Computed values

BiSbSeTe2 (#10), 2D sheet, number of layers: 3 | PBE+D3 | ionization potential 4.9 eV
S2W, Se_{S} in a sheet, 1 of 24 replaced | GGA-PBEsol (remark: doubtful) | ionization potential 5.7 eV
wurtzite CuCl (P63mc), (11-20) surface, 7.7 Å film | GGA-PBE | ionization potential 5.1 eV
Cl5K2Na3 (#139), (1 0 0) surface, thickness t = 4.2 Å | GGA-PBEsol | ionization potential 6.3 eV
AsBInP (#156), (11-20) surface, thickness t = 7.4 Å | GGA-PBEsol | ionization potential 4.9 eV
Ga4C3 (R-3m), (11-20) surface, 6.7 Å film | GGA-PBEsol | ionization potential 4.2 eV
Bi2Sb2Se3Te3 (#8), (0 1 0) surface, thickness t = 6.3 Å | GGA-PBE | ionization potential 4.9 eV
2H-Te2W, 2D sheet, number of layers: 2 | rev-vdW-DF2 | ionization potential 4.9 eV
HfPtS4 (#10), 2D sheet, number of layers: 2 | DFT-LDA (remark: doubtful: the cells may differ in a second way, such as a distortion that only some of them made, so their differences needn't come from the stated change) | ionization potential 6.3 eV
PtS4Sn, 2D sheet | TPSS | ionization potential 6.1 eV
Cd2SSe (#31), (1 0 0) surface, thickness t = 4.2 Å | GGA-PBEsol | ionization potential 5.8 eV
AgLaO2 (#166), (11-20) surface, thickness t = 3.8 Å | PBE+D3 | ionization potential 4.8 eV